formula, symmetry, functional, result
Sr2Pt4SnAs3, #115, r2SCAN, ρ × λ (worst axis) 21.4 ×10⁻¹⁶ Ω m²
indium sulfide bromide (InSBr), #156, r2SCAN+rVV10, average volume of indium atoms by Bader partitioning 15.6 Å³; average volume of sulfur atoms by Bader partitioning 29.4 Å³; average volume of bromine atoms by Bader partitioning 33.3 Å³
Pt2Mo-type MoNi2, -, r2SCAN, ε2^inter(0.5 eV) 44; ε2^inter(0.75 eV) 46; ε2^inter(1 eV) 47; ε2^inter(1.25 eV) 45; ε2^inter(1.5 eV) 41; ε2^inter(2 eV) 35
Ca5LaS6, #12, r2SCAN, formation energy from the elements -2.42 eV/atom